First-principles data

Formula & System & Theory & Remark & Result \\
\hline
the reaction Ru(C6H6)* → Ru(cyclo[CCHCHCHCHCH])* + H* on Ru(10-15) & - & RPBE//rev-vdW-DF2 & this method puts whole depositions too far uphill & reaction energy (each species adsorbed separately) 0.26 eV \\
S at the coherent Cu(111)/bilayer h-BN interface & one solute atom per 0.66 nm², with BN strained 0.7% and 0.7% to fit a 1:1 surface-cell match at 0° rotation & RPBE+D4 & the same calculation in r2SCAN missed its lab check; an idealized interface, with no sites tried inside the BN; includes a transfer of charge that parted faces wouldn't have & Rice-Wang change in the work of separation per solute atom (negative if embrittling) (solute on the BN fracture surface) 3.24 eV \\
a-InGaZnO (In:Ga:Zn = 2:1:1) & O atom (bonded to 2 In, 1 Ga and 1 Zn; to 1 In, 1 Ga and 1 Zn without the defect; 4.00 Å from the defect) at interstitial H (charge -1; as a hydroxyl; nearest metals In at 2.6 Å, In at 2.7 Å, Zn at 2.8 Å, Ga at 2.8 Å and Zn at 3.2 Å) & r²SCAN & such values missed their lab check; a learned potential made the glass; it may ionize in a larger cell; metals trap two of the electrons, and in HSE06 such forms are almost never as stable as charge +1 & quadrupole coupling C_Q of ¹⁷O -2.79 MHz; field-gradient asymmetry η 0.85 \\
amorphous Ga$_2$O$_3$ & O atom (bonded to 3 Ga; 3.04 Å from the defect) at an O vacancy (charge 0; the missing O was bonded to 3 Ga; nearest metals Ga at 1.5 Å, Ga at 1.7 Å, Ga at 2.0 Å, Ga at 2.8 Å and Ga at 3.1 Å) & HSE06 on r²SCAN geometries & such values missed their lab check; a learned potential made the glass & quadrupole coupling C_Q of ¹⁷O 6.27 MHz \\